Simulation summary

At the r2SCAN+rVV10 level, Ti2NiZn5 (space group I4/mmm, #139) ((110) plane strained biaxially by +1%) shows an electronic DOS in a window of about ±0.2 eV centered on the Fermi energy of 0.641 states/eV per atom, a strain-induced change in total energy of 1.043 meV atom⁻¹ and a mean in-plane normal stress in the tension-positive convention of 1.196 GPa.

According to hybrid DFT (HSE06), FePt2Ni (space group P4/mmm, #123) ((001) plane strained biaxially by -1.5%) has an electronic DOS in a window of about ±0.2 eV centered on the Fermi energy of 0.280 states/eV per atom, a DOS spin polarization near EF of -35.03 % and a largest on-site spin moment of 3.726 Bohr magnetons.

At the DFT-PBEsol level, HfZrSi4C6 (space group Cm, #8) ((001) plane strained biaxially by -1%) shows a harmonic mean of the directional hole effective masses of 0.892 m0, a strain-induced change in total energy of 1.623 meV atom⁻¹ and a mean in-plane normal stress in the tension-positive convention of -1.977 GPa.

At the DFT-PBEsol level, Sr2CdH6 (space group I4/mmm, #139) shows a calculated E_gap of 0.38 eV.